With r²SCAN+rVV10, we obtain for In31NbSe32 (space group R3m) a density of 5.50 g/cm³, an energy relative to the most stable decomposition products of 48 meV atom⁻¹ and a cohesive energy (E_coh) of 3.36 eV atom⁻¹. With DFT-r2SCAN, we obtain for KHf3TaC3S2 (space group R3m) a rigidity modulus of 99 GPa and an elastic modulus of 242 GPa. Calculations on Li2Ca5(CO3)6·2H2O (space group P21/c) with HSE06+D3 yield a computed minimum direct band gap of 6.57 eV, a density of 2.47 g/cm³ and an energy relative to the most stable decomposition products of 21 meV atom⁻¹. Calculations on Si2Se3 (space group R-3) with DFT-HSE06 yield a computed band-gap energy of 2.88 eV. With DFT-r2SCAN, we obtain for Zr2FeH5 (zirconium iron hydride) (space group P4/ncc) a cell volume per atom of 8.5 Å3/atom. With r²SCAN+rVV10, we obtain for LiBiO2(OH)2 (space group P21/c) a compression modulus of 70 GPa. With DFT-HSE06, we obtain for KHfON (space group P4/nmm) a computed minimum direct band gap of 3.35 eV. Calculations on the (211) face of Co-Sn compound Co3Sn7 (space group Im-3m) (no spin) with DFT-r2SCAN yield a specific surface energy of 0.60 J m-2. With DFT-r2SCAN, we obtain for Sc8ThN9 (space group P-3m1) a rigidity modulus of 151 GPa and an elastic modulus of 364 GPa. Calculations on LN-type ZnTiO3 with r²SCAN+U yield a formation energy from the elements of -2.64 eV atom⁻¹. As measured, ZnTiO3 (R-3) has a formation enthalpy of -309.1 kcal/mol (298 K). Calculations on Hf3TiO6 (space group Cmm2) with DFT-r2SCAN yield a density of 10.64 g/cm³, a cohesive energy (E_coh) of 7.36 eV atom⁻¹ and a DOS(EF) of 0.034 per eV per atom. With DFT-r2SCAN, we obtain for La3InO6 (lanthanum indium oxide) (space group Cmc21) a compression modulus of 119 GPa. Calculations on Ba5Zn3O (barium zinc oxide) (space group P4/nmm) with r²SCAN+rVV10 yield a density of 5.13 g/cm³, an energy relative to the most stable decomposition products of 43 meV atom⁻¹, a cohesive energy (E_coh) of 2.83 eV atom⁻¹ and a DOS(EF) of 0.62 per eV per atom. With DFT-r2SCAN, we obtain for the Rh-Al compound Rh2Al5 (space group Ibam) a total magnetic moment per atom of 0.00 μB/atom. Calculations on the Ni-Rh compound NiRh (space group I41/amd) with DFT-r2SCAN yield a rigidity modulus of 103 GPa and an elastic modulus of 266 GPa. Calculations on the (101) face of Ag24PdS7Br8 (space group P-1) with DFT-r2SCAN (remark: perhaps lowered by a distortion) yield a specific surface energy of 0.16 J m-2. Calculations on Ba5SrPb2Ti3SnO18 (space group Cm) with DFT-r2SCAN yield a total magnetic moment per atom of 0.00 μB/atom. Calculations on PbHg6Al8Te20 (space group I-4) with DFT-r2SCAN yield a computed band-gap energy of 0.51 eV. Calculations on MgSi4C4O (space group P-3m1) with an optimally tuned hybrid yield a computed band-gap energy of 3.38 eV. With r²SCAN+U, we obtain for the (100) face of Fe12Sb2O21 (space group P2/c) a specific surface energy of 0.05 J m-2. With DFT-r2SCAN, we obtain for the Sc-Mo compound ScMo3 (space group P4/nmm) a density of 7.88 g/cm³, an energy relative to the most stable decomposition products of 11 meV atom⁻¹, a cohesive energy (E_coh) of 5.22 eV atom⁻¹ and a DOS(EF) of 0.38 per eV per atom. Calculations on V2O5 (vanadium oxide) (space group P-3m1) with DFT-r2SCAN yield a compression modulus of 37 GPa. Experimentally, V2O5 (Pmmn) has a bulk modulus of 50 GPa. With DFT-PBEsol, we obtain for SrLaCoCuGe2N2 (space group Pmm2) a formation energy from the elements of -0.68 eV atom⁻¹. With HSE06, as a correction to r²SCAN, we obtain for the (1-30) face of Sc2TiO5 (scandium titanium oxide) (space group P1) (remark: a learned potential puts a cut that couldn't be used 0.10 J/m² lower) a depth of the HSE06 conduction band minimum below the vacuum level of 2.13 eV and a HSE06 ionisation potential (IP) of 7.17 eV.